(110) Al3Fe2Ru surface (P4/mmm, No. 123), 6.2 Å film
functional: HISS
remark: doubtful: the cells may be in different spin or electronic states, so their differences needn't come from the stated change
WF: 4.7 eV

Ga4TeSe2S (Pm, No. 6)
functional: HSE06+D3(BJ)
directional harmonic mean hole mass ⟨1/m_h*⟩⁻¹: 0.348 m_0

SnInAg2Au8 (C2/m, No. 12)
functional: N12
formation energy from the elements: -0.1 eV atom⁻¹

ordered W0.75Mo0.25 (I4/mmm, No. 139), neutral V_W (site 1 of 3), 32-atom cell
functional: r2SCAN+SOC
electronic DOS in a window of about ±0.4 eV centered on the Fermi energy: 0.504 states/eV per atom

(110) Mo4W3Nb4 surface (C2/m, No. 12), 8.9 Å film
functional: r2SCAN+SOC
electronic DOS in a window of about ±0.2 eV centered on the Fermi energy: 0.725 states/eV per atom

(11-20) VCrTlI6 surface (P312, No. 149), 14.2 Å film
functional: DFT-PBEsol
remark: doubtful: the gap is so narrow that the bands may be crossed or inverted
calculated band gap: 0.1 eV

CaMg3Cu3 (P63/m), (0001) surface, 4.2 Å film
functional: r2SCAN+D3(BJ)-ATM
remark: doubtful
electronic DOS in a window of about ±0.2 eV centered on the Fermi energy: 0.440 states/eV per atom

TaO2F (tantalum dioxyfluoride) (Imma, No. 74)
functional: hybrid DFT (HSE06)
calculated band gap: 4.0 eV
lab value: TaO2F (Pm-3m): optical gap = 4.1 eV (powder, diffuse reflectance)

Sn2Se3 (tin sesquiselenide) (Pnma, No. 62), (001) facet, 14.3 Å film
functional: DFT-PBEsol
ionization energy: 5.0 eV

Al3CoHf2 (P63/mmc, No. 194), neutral Al_Hf, 36-atom cell, from the pure elements
functional: hybrid DFT (HSE06)
remark: doubtful: it includes the strain energy of another functional's geometry
defect formation energy: 1.0 eV

(001) Al4Si surface (I4/m, No. 87), 14.1 Å film
functional: DFT-PBEsol
electronic DOS in a window of about ±0.2 eV centered on the Fermi energy: 0.427 states/eV per atom

CdCa2O3, (001) thin film, about 10 Å thick ({110} on the underlying cubic axes)
functional: hybrid DFT (HSE06)
calculated band gap: 2.6 eV

Al8CoTi3 (P2/m, No. 10), neutral V_Al (site 3 of 5), 24-atom cell, from the pure elements
functional: r2SCAN+rVV10
defect formation energy: 2.1 eV

VRb2Br6 (Fm-3m, No. 225), neutral Rb_i, 36-atom cell
functional: DFT-PBEsol
electronic DOS in a window of about ±0.4 eV centered on the Fermi energy: 0.418 states/eV per atom
DOS spin polarization near E_F: 99.67 %
total magnetic moment per cell: 5 μB
largest atomic spin magnetic moment: 1.272 μB

Pt5NiAl9 (R3, No. 146)
functional: GAM
formation energy from the elements: -0.5 eV atom⁻¹

Zr3In (I4/mmm), neutral Zr vacancy (site 2 of 2), 36-atom cell, Zr-rich
functional: r2SCAN+D3(BJ)-ATM
remark: doubtful: it includes the strain energy of another functional's geometry
defect formation energy: 2.3 eV

Nb3CN2 (P21), (010) surface, 15.6 Å film
functional: hybrid DFT (HSE06)
electronic DOS in a window of about ±0.2 eV centered on the Fermi energy: 0.287 states/eV per atom

(010) HgAg2GeSSe3 surface (Cm, No. 8), 8.3 Å film
functional: MS-B86bl
remark: doubtful: it includes the strain energy of another functional's geometry
E_surf: 0.1 J m⁻²

CoFeCuGe2 (Pmma, No. 51)
functional: DFT (r2SCAN)
remark: doubtful: the cells may be in different spin or electronic states, so their differences needn't come from the stated change
arithmetic mean of the Voigt and Reuss shear moduli: 100.6 GPa
Hill Young's modulus E_H: 255.9 GPa

YMnSi (Pnma), neutral Mn vacancy, 24-atom cell
functional: DFT-PBEsol
electronic DOS in a window of about ±0.4 eV centered on the Fermi energy: 0.824 states/eV per atom
DOS spin polarization near E_F: -6.07 %
total magnetic moment per cell: 2.999 μB
largest atomic spin magnetic moment: 2.828 μB

Cd2Mg2AsSe2I (P1, No. 1)
functional: SCAN0
calculated band gap: 2.9 eV

Ag2TcI6 (R-3), neutral Li interstitial, 36-atom cell
functional: SG4
electronic DOS in a window of about ±0.4 eV centered on the Fermi energy: 0.790 states/eV per atom

TlZnCl3 (C2/m), neutral Cl vacancy (1-fold site), 30-atom cell
functional: DFT (r2SCAN)
total magnetic moment per cell: 1 μB
largest atomic spin magnetic moment: 0.233 μB

Pb3O4 (Pbam), Mg substituting for Pb (site 1 of 2), 1 in 12
functional: hybrid DFT (HSE06)
remark: doubtful: it includes the strain energy of another functional's geometry
substitution energy E_sub: -0.4 eV